Computed values

| Formula | Space group | Case | Theory | Distance from the Ag atom to its nearest neighbour, Se (charge 0) [Å] | Displacement of the Ag atom from the lattice site (charge 0) [Å] | Distance from the Ag atom to its nearest neighbour, Se (charge -1) [Å] | Displacement of the Ag atom from the lattice site (charge -1) [Å] |
|---|---|---|---|---|---|---|---|
| ordered Mg<sub>0.25</sub>Zn<sub>0.75</sub>Se | P-43m, No. 215 | magnesium-site silver (Ag<sub>Mg</sub>), an ordered alloy | r²SCAN | 2.57 | 0.01 | 2.61 | 0.01 |